First-principles data

According to LDA, CaSiAs2 (I-42d) has a formation energy of -0.58 eV/atom. At the r2SCAN level, RbCsHg2As2 (rubidium cesium mercury arsenide) (P-3m1) shows a formation energy of -0.46 eV/atom. At the PBEsol level, YAl3N4 (I-42m) shows a formation energy of -1.34 eV/atom. At the r2SCAN level, Ti2PdSb3 (titanium palladium antimonide) (P-4m2) shows a formation energy of -0.44 eV/atom. At the WC level, TiWN2 (titanium tungsten nitride) (Pmmn) (remark: doubtful: it includes the strain energy of another functional's geometry) shows a formation energy of -1.37 eV/atom. According to r2SCAN, CaIn2P2 (R-3m) has a formation energy of -0.77 eV/atom. According to SevenNet-l3i5 (machine-learned potential), Cr2Ta2C3 (chromium tantalum carbide) (C2/m) has a formation energy of -0.32 eV/atom. According to PBEsol, NaHf2N3 (sodium hafnium nitride) (P-3m1) has a formation energy of -1.60 eV/atom. At the PBEsol level, Be5Pd intermetallic (F-43m) shows a formation energy of -0.34 eV/atom. At the LDA level, Sc6P3TeSe2 (C2/m) (remark: doubtful: it includes the strain energy of another functional's geometry) shows a formation energy of -1.62 eV/atom. According to LDA, ScHfN (scandium hafnium nitride) (P-6m2) has a formation energy of -1.53 eV/atom. According to SCAN+rVV10, CaO4 (calcium oxide) (P2/m) has a formation energy of -1.12 eV/atom. At the r2SCAN level, InGa2AlSb4 (indium gallium aluminum antimonide) (R3m) shows a formation energy of -0.22 eV/atom. According to LDA, Sr2ZnSi (strontium zinc silicide) (Amm2) has a formation energy of -0.35 eV/atom. According to PET-OMat-S (machine-learned potential), Ca2La4Pd3Pt3 intermetallic (I4/mmm) has a formation energy of -0.90 eV/atom. According to LDA, NaSr2LaS4 (sodium strontium lanthanum sulfide) (P2/m) has a formation energy of -2.10 eV/atom. At the r2SCAN level, ZrIrPtNi intermetallic (Pmmm) shows a formation energy of -0.80 eV/atom. According to PBEsol, CdTa3B8 (cadmium tantalum boride) (P6/mmm) has a formation energy of -0.44 eV/atom. According to PBEsol, MgYPd2 intermetallic (P4/mmm) has a formation energy of -0.77 eV/atom. According to HSE06, CaYAg2Ge2 (calcium yttrium silver germanide) (P-3m1) has a formation energy of -0.56 eV/atom. According to OFR2, TaNbZnNi intermetallic (P4mm) has a formation energy of -0.12 eV/atom. According to SevenNet-l3i5 (machine-learned potential), SrGa2B2O7 (R32) has a formation energy of -2.35 eV/atom. At the LDA level, Mo2IrRh intermetallic (Cmmm) shows a formation energy of -0.27 eV/atom. At the HSE06 level, AgBSe2 (Cc) shows a formation energy of -0.14 eV/atom.